gas-phase ion-pair formation e⁻ + MoOCl(NMe2) → MoOCl⁻ + NMe2⁺ (rearranged) + e⁻ | r2SCAN-D4//ωB97X-D3(BJ) (remark: not checked against measurements; a ground state's spin is unsure) | thermodynamic threshold (T = 0 K): 7.98 eV
electron-induced ion-pair dissociation of gaseous TaCl$_{5}$(NH$_{3}$) into NH$_{3}$⁺ and TaCl$_{5}$⁻ | CCSD(T)//ωB97X-D3(BJ) (remark: not checked against measurements) | thermodynamic threshold (T = 0 K): 8.76 eV
gas-phase dissociative electron attachment e⁻ + MnCp(CO)(NH3) → MnCp(NH3)⁻ (as loosely held pieces) + CO | B2GP-PLYP-D3(BJ)//ωB97X-D3(BJ) (remark: not checked against measurements; a ground state's spin is unsure; spin-contaminated) | thermodynamic threshold (T = 0 K): -0.12 eV
gas-phase dissociative electron attachment e⁻ + ScCl2(NHtBu) → ScCl(NHtBu)⁻ (rearranged) + Cl | r2SCAN-D4//ωB97X-D3(BJ) (remark: not checked against measurements) | thermodynamic threshold (T = 0 K): 4.60 eV
gas-phase ion-pair formation e⁻ + Zr(OMe)4(OMe2) → Zr(OMe)4⁻ + Me2O⁺ + e⁻ | r2SCAN-D4//ωB97X-D3(BJ) (remark: not checked against measurements) | thermodynamic threshold (T = 0 K): 10.27 eV
gas-phase ion-pair formation e⁻ + Ti(NMe2)3(SMe) → Ti(NMe2)3⁺ + SMe⁻ + e⁻ | B2GP-PLYP-D3(BJ)//ωB97X-D3(BJ) (remark: not checked against measurements) | thermodynamic threshold (T = 0 K): 7.23 eV
gas-phase dissociative ionization e⁻ + MgH(NEt2) → MgH⁺ + NEt2 + 2 e⁻ | B2GP-PLYP-D3(BJ)//ωB97X-D3(BJ) (remark: not checked against measurements) | thermodynamic threshold (T = 0 K): 10.04 eV
the gas-phase dissociative electron attachment e⁻ + Ti(NHtBu)(OMe)3 → Ti(NHtBu)(OMe)2 + OCH3⁻ | B2GP-PLYP-D3(BJ)//ωB97X-D3(BJ) (remark: not checked against measurements) | thermodynamic threshold (T = 0 K): 2.74 eV
gas-phase dissociative electron attachment e⁻ + Ti(tBu)(OMe)3 → Ti(OMe)3 + tBu⁻ | B2GP-PLYP-D3(BJ)//ωB97X-D3(BJ) (remark: not checked against measurements) | thermodynamic threshold (T = 0 K): 2.35 eV
gas-phase dissociative electron attachment e⁻ + As(NH2)(NHtBu)2 → As(NHtBu)2 + NH2⁻ | PBE0-D3(BJ)//ωB97X-D3(BJ) (remark: not checked against measurements) | thermodynamic threshold (T = 0 K): 2.31 eV
gas-phase dissociative ionization e⁻ + NbCl4(NHMe) → NbCl3(NHMe)⁺ + Cl + 2 e⁻ | CCSD(T)//ωB97X-D3(BJ) (remark: not checked against measurements; some of this molecule's thresholds have a large triples correction) | thermodynamic threshold (T = 0 K): 10.24 eV
gas-phase dissociative ionization e⁻ + Sc(OH)(OiPr)2 → Sc(OiPr)2⁺ + OH + 2 e⁻ | r2SCAN-D4//ωB97X-D3(BJ) (remark: not checked against measurements) | thermodynamic threshold (T = 0 K): 10.69 eV
the gas-phase dissociative ionization e⁻ + Hf(allyl)(NMe2)3 → Hf(NMe2)3⁺ + allyl + 2 e⁻ | PBE0-D3(BJ)//ωB97X-D3(BJ) (remark: not checked against measurements) | thermodynamic threshold (T = 0 K): 8.10 eV
gas-phase dissociative ionization e⁻ + BMe2(NC4H8) → BMe(NC4H8) + CH3⁺ + 2 e⁻, ligand: pyrrolidino | ωB97M-V//ωB97X-D3(BJ) (remark: not checked against measurements) | thermodynamic threshold (T = 0 K): 14.22 eV
gas-phase ion-pair formation e⁻ + W(CO)5(NMe3) → W(CO)4(NMe3)⁻ + CO⁺ + e⁻ | ωB97M-V//ωB97X-D3(BJ) (remark: not checked against measurements) | thermodynamic threshold (T = 0 K): 14.71 eV
the gas-phase ion-pair formation e⁻ + BMe2(dmp) → BMe2⁻ + dmp⁺ (rearranged) + e⁻, dmp: 3-dimethylaminopropyl | B2GP-PLYP-D3(BJ)//ωB97X-D3(BJ) (remark: not checked against measurements) | thermodynamic threshold (T = 0 K): 9.76 eV